First-principles data

With SevenNet-0 (machine-learned potential), we obtain for the (001) surface plane of orthorhombic barium diiodide (thickness t = 21.1 Å) a surface energy γ of 0.08 J/m^2.

With HSE06@PBE, we obtain for Zn2SnGeO6 in R3 a calculated largest gap near E_F of 3.910 eV and a calculated occupied-unoccupied gap of 3.910 eV.

With PBEsol+D3, we obtain for Pb substituting for Ga in InGaPAs in P-4m2 (under +1.5% of biaxial strain in the (001) plane (on the ordered crystal's own axes), 1 in 8) (remark: doubtful: it includes the strain energy of another functional's geometry) a substitution energy of 1.39 eV.

With DFT (PBE), we obtain for the bismuth tantalum sulfide BiTaS₄ in Cm (remark: doubtful: it includes the strain energy of another functional's geometry) a formation energy from the elements of -0.48 eV per atom.